DFT results

Formula  Space group  Theory  Remark  Result
B2CS  I-42d  HSE  doubtful: it includes the strain energy of another functional's geometry  formation energy -0.23 eV per atom
MoRh2Pt  Cmmm  r²SCAN  -  density of states within about 0.4 eV of the Fermi level 1.163 states/eV per atom; highest zone-centre vibration of the computed cell 203.9 cm⁻¹